DFT results

r²SCAN run on La2Pd3ZnSb4 (#115), 121Sb Mössbauer spectrum finished: mean IS (vs. InSb) = 0.56 mm/s
r2SCAN+rVV10 run on NiGeS3 (#38) finished: Ge quadrupolar coupling magnitude = 6.86 MHz, highest Ge NQR frequency = 1.11 MHz
r2SCAN+rVV10 run on Cs3NaTh2Te6 (#12) finished: Na-site Vzz = 0.60 ×10²¹ V/m², η of the EFG at Na = 0.07, Na quadrupolar coupling magnitude = 1.51 MHz, highest Na NQR frequency = 0.758 MHz, Th-site Vzz = 8.58 ×10²¹ V/m², η of the EFG at Th = 0.90
r2SCAN+rVV10 shifted to the HSE06 gap run on AgIn5Te4Se4 (P-42m) finished: static index of refraction (electronic only) = 2.90, optical permittivity ε_opt = 8.39, index of refraction at 589 nm = 3.23, long-wavelength birefringence = 0.035, birefringence at a wavelength of 589 nm = 0.181, photon energy hν at the 1 per micron onset of direct absorption = 0.94 eV
r²SCAN run on NaCa5O6 (C2/m) finished: μ_0M_s = 0.070 T, spin polarisation at the Fermi level = -91 %
r²SCAN run on Y2PtIn3 (Pmm2) finished: energy width ΔE of the hyperbolic window = 0.00 eV, average interband ε₂ between 800 and 2500 nm = 27
HSE run on CuIrS2 (#10) finished: computed Eg^dir = 1.23 eV, computed band gap including spin-orbit coupling = 1.06 eV, computed SOC-corrected minimum direct gap = 1.29 eV
HSE run on Na3MnCr3Se8 (#166) finished: computed Eg^dir = 0.76 eV
r²SCAN run on PdPt8Cu2 (#12) finished: average volume per atom = 15 Å³ per atom
r²SCAN run on Mn4SbSe8 (#166) finished: occupied Se 4p band center relative to the Fermi level = -3.20 eV
HSE run on tetragonal terbium pyrogermanate (remark: 4f levels left out) finished: computed VBM–CBM gap = 5.8 eV
r²SCAN run on YZr3Fe8 (#160) finished: Y local moment = -0.46 Bohr magnetons